Calculations on gaseous Ta(NH2)4 (name: tetraamidotantalum) with r²SCAN-D4//ωB97X-D3(BJ) (remark: not checked against measurements) yield an ionization energy without geometry relaxation of 5.51 eV and an adiabatic ionisation potential (AIP) of 4.82 eV.